Calculated properties

1. ordered Ge₀.₆₂₅Si₀.₃₇₅ (P3m1), Sb_Si center (site 3 of 3), 16.7% Sb doping: GFN1-xTB (tight binding) computed E_LUMO − E_HOMO 0.000 eV
2. ordered Ge₂.₅Si₀.₅N₄ (F4̄3m), V_N[0] center (next to 3 Ge and 1 Si), cell size N_atoms = 28: DFT-PBE average outward displacement of the defect's nearest neighbors 0.025 angstrom, maximum host-atom displacement 0.079 angstrom
3. antifluorite sodium telluride (111) surface, film thickness 12.3 Å: DFT (r2SCAN) valence band maximum below the vacuum level 4.3 eV
4. TaMoS2Se2 (Cm): PBE+D3(BJ) unit cell dimension a 12.23 angstrom, unit cell dimension b 3.299 angstrom, cell length c 5.705 angstrom, crystal density 7.249 g/cm3, average distance from each atom to its closest neighbor 2.463 angstrom, conventional-cell β 96.68 °
5. manganese arsenide (001) surface (Pnma), film thickness 11.9 Å: DFT-PBEsol surface energy σ 1.7 J/m^2
6. Pb₅S₄Se₂Sn (P1), V_Pb[0] center (site 4 of 5), 36-atom cell, chemical potentials of the pure elements: DFT (LDA) (remark: doubtful: it includes the strain energy of another functional's geometry) ΔEf 1.9 eV
7. C₂Hf₂N₃Nb₂Ti (Imm2): DFT-PBEsol computed E_gap 0.0 eV
8. CrN₂Ti (110) surface (P4/mmm), film thickness 4.2 Å: DFT-PBE DOS near EF (about ±0.2 eV) 0.451 states/eV per atom, spin polarisation of the electronic states near the Fermi level 18.56 %, maximum local spin moment 2.374 Bohr magnetons
9. CNNb₂ (Imm2), N_C[0] center, 32-atom cell, chemical potentials of the pure elements: DFT-PBEsol ΔEf -2.3 eV
10. Cd₃SeTe₃Zn (R3m), Sb_Te center (next to 1 Cd and 3 Zn), on 1 of 12 sublattice sites: DFT (r2SCAN) unit cell dimension a 4.461 angstrom, cell length c 44.38 angstrom, mean distance between the dopant and its 4 nearest neighbours 2.674 angstrom, per-atom volume change ΔV/V0 -0.204 %
11. HgSe₄TeZn₄ (Imm2): Stillinger-Weber (force field) lowest zone-center optical phonon frequency (negative if imaginary) 44.34 1/cm
12. Cd₂S₄SeZn₃ (R3m), Seᵢ[0] center, 40-atom cell, chemical potentials of the pure elements: SevenNet-l3i5 (machine-learned potential) ΔEf 1.6 eV
13. bismuth antimonide (P2₁/m), Pb_Bi center, 12.5% Pb doping: DFT-PBE unit cell dimension a 4.885 angstrom, unit cell dimension b 4.448 angstrom, cell length c 6.355 angstrom, mean distance between the dopant and its 6 nearest neighbours 3.268 angstrom, per-atom volume change ΔV/V0 -0.916 %
14. HfSe₄Ta (P2/m), two-dimensional (2D) nanosheet, thickness 1 layer: PBE+D3(BJ) DOS near EF (about ±0.2 eV) 0.364 states/eV per atom
15. AlAs₂Ga₂P (100) surface (Imm2), film thickness 4.0 Å: HSE06@PBE E_vac − E_CBM 3.3 eV
16. ZrTiO4 (I-4m2), neutral Zr vacancy, 30-atom cell, from the pure elements: DFT-PBE ΔEf 15.8 eV
17. Al₃NbTi₂ (P3̄m1): DFT-PBE DOS near EF (about ±0.2 eV) 0.646 states/eV per atom
18. LaLiP₂Sn (Pmmm), V_Sn[0] center, cell size N_atoms = 30: DFT-PBEsol DOS near EF (about ±0.4 eV) 0.317 states/eV per atom
19. AgI₄In (P2/m): PBE+D3(BJ) unit cell dimension a 6.708 angstrom, unit cell dimension b 4.237 angstrom, cell length c 7.314 angstrom
20. SnSi (F-43m): DFT (LDA) computed largest spacing between adjacent energy levels near the Fermi level 0.439 eV, computed E_LUMO − E_HOMO 0.439 eV
21. CoGe₂Pd (100) surface (Pmn2₁), film thickness 5.1 Å: DFT-PBEsol average distance from each atom to its closest neighbor 2.344 angstrom, vertical distance between the film's topmost and bottommost nuclei 3.631 angstrom, min. internuclear distance 2.295 angstrom
22. RuAl2 (I4/mmm), (110) surface, 17.7 Å film: DFT-PBEsol surface energy σ 2.0 J/m^2
23. Al₂N₃Sc (P3̄m1), Hᵢ[0] center, cell size N_atoms = 36: DFT (LDA) computed E_LUMO − E_HOMO 0.000 eV
24. potassium peroxide (P6̄2m), Cl_O center (site 1 of 2), on 1 of 18 sublattice sites: DFT-PBE substitutional energy -0.8 eV